Computed values

compound, case, functional, remark, result
5-layer stack of H-MoTe2 in AbA BcB AbA BcB CaC stacking, "stacking listed bottom to top, anions in uppercase", rev-vdW-DF2 with spin-orbit coupling, not checked against measurements, "V_2 − V_1 (mean electrostatic potential at each layer's atoms, layers numbered from the bottom) -45.2 mV; V_3 − V_2 (mean electrostatic potential at each layer's atoms, layers numbered from the bottom) 51.8 mV; V_4 − V_3 (mean electrostatic potential at each layer's atoms, layers numbered from the bottom) -56.4 mV; V_5 − V_4 (mean electrostatic potential at each layer's atoms, layers numbered from the bottom) -65.6 mV"
MoS2 6-layer with stacking sequence AbA/BcB/CaC/BcB/CaC/AbA, "stacking listed bottom to top, anions in uppercase", LDA, not checked against measurements, "V_2 − V_1 (mean electrostatic potential at each layer's atoms, layers numbered from the bottom) -68.8 mV; V_3 − V_2 (mean electrostatic potential at each layer's atoms, layers numbered from the bottom) -81.0 mV; V_4 − V_3 (mean electrostatic potential at each layer's atoms, layers numbered from the bottom) 78.9 mV; V_5 − V_4 (mean electrostatic potential at each layer's atoms, layers numbered from the bottom) -81.4 mV; V_6 − V_5 (mean electrostatic potential at each layer's atoms, layers numbered from the bottom) -96.6 mV"